formula; space group; system; method; smallest bond length r(B–C) at the defect centre [angstrom]; ⟨d(B–C)⟩ (3 neighbors, defect B with the larger minimum B–C distance) [angstrom]; total spin magnetic moment [μB]
4H-SiC; P63mc; B on Si's site next to B on Si's site, 4H polytype, charge 0, C1 symmetry; r2SCAN; 1.604; 1.640; 0